{"compound": "amorphous InGaZnO4", "system": "Zn atom (neighbours O at 1.99, 2.04, 2.04, 2.10 and 2.25 Å; nearest metal Zn at 2.83 Å; 3.84 Å from the defect) at an O vacancy (charge +1; the missing O was bonded to 1 In, 1 Ga and 2 Zn; nearest metals Zn at 1.6 Å, Ga at 1.9 Å, Zn at 2.3 Å, In at 3.0 Å and Ga at 3.2 Å)", "method": "HSE06 on r²SCAN geometries", "remark": "not checked against measurements; a learned potential made the glass; the structure isn't a minimum in HSE06; the isotropic part lacks core polarization; this form is never the stable one in HSE06", "isotropic ⁶⁷Zn hyperfine coupling constant [MHz]": 11.0, "zinc-67 principal hyperfine parameter A of smallest magnitude [MHz]": 10.6, "⁶⁷Zn hyperfine tensor eigenvalue of second-largest magnitude [MHz]": 10.8, "principal ⁶⁷Zn HFCC (largest in magnitude) [MHz]": 11.8}